Simulation summary

Zn₆SeSTe₄ in I222, #23 by PET-OMAD-S (machine-learned potential) → K0 60 GPa
barium palladium oxide (BaPdO₃) in C2/m, #12 by DFT (PBEsol) → K0 83 GPa